First-principles data

Crystal & Case & Method & dNN(H–Mg) at q = +1 [Å] & Δr(H) from the lattice site, q = +1 [Å] \\
\hline
B1 MgO & H substitutional on O (HO) & HSE06 hybrid DFT & 2.20 & 0.00 \\